DFT results

[r2SCAN+U+rVV10] MnK₂I₅ in I4mm: saturation magnetization = 0.14 T, spin polarization ratio at the Fermi level = 100 %